{"formula": "IrO2 (iridium dioxide)", "sg": "P4_2/mnm", "case": "P_i migration, in the fastest direction, along [001], under 1 bar each of PH3 and H2, as if the solution stayed dilute and no compound formed", "xc": "PBEsol + harmonic transition-state theory on rescaled r²SCAN geometries and vibrations", "remark": "not checked against measurements; one saddle of the network is mostly a move of host atoms, with an assumed prefactor; reaching this path from the most stable site may cost more", "common logarithm of the permeability coefficient in atoms per metre per second at 100 °C": -28.4, "common logarithm of the permeability coefficient in atoms per metre per second at 400 °C": -5.6, "common logarithm of the permeability coefficient in atoms per metre per second at 800 °C": 5.1}
{"formula": "bare NiAl(110) surface", "case": "Ta atom (in a molecule with no bond to the surface; bonded to 5 N) of intact adsorbed Ta(NMe2)5, coverage 1.08 per nm²", "xc": "r²SCAN ΔSCF on r²SCAN+rVV10 geometries", "remark": "not checked against measurements; less sure for a transition metal in a compound", "initial-state part of the Ta 4f7/2 shift (relative to Ta bonded to 5 N in gaseous Ta(NMe2)5, after adding the adsorbate-free surface's work function) [eV]": 0.79}
{"formula": "acid hydrolysis of the Si–O bond in the low-k organosilicate cluster model Si(CH3)2(OH)-OH by aqueous H3O⁺", "case": "3 further explicit waters, etchant at 1 mol/L, associative path", "xc": "r²SCAN-D4/SMD//B3LYP-D4", "remark": "this method missed its lab check; probably too high, as the hydronium must stay beside the bond", "reactant-complex free energy at 25 °C, referenced to the free reactants [kJ mol⁻¹]": 22.8, "ΔGIM relative to the sum of the isolated reactants (adduct intermediate, T = 25 °C) [kJ mol⁻¹]": 75.0, "free energy of the product complex with respect to the isolated reactants at 25 °C [kJ mol⁻¹]": 22.0}
{"formula": "theta-aluminium oxide", "sg": "C2/m", "case": "magnesium at the aluminum position complexed with magnesium at the aluminum position (MgAl–MgAl), charge 0, spin 1, on the Al site with 6 O at a mean 1.93 Å and the Al site with 6 O at a mean 1.93 Å, about Ci symmetry, nucleus: O with 3 Al at 1.77 to 1.88 Å, 2.61 Å from the atom with the most spin, mean of 2 alike", "xc": "r²SCAN on HSE06 geometries", "¹⁷O nuclear quadrupole coupling e²Qq/h [MHz]": 3.29, "net spin within the atom's Voronoi cell [electrons]": 0.067}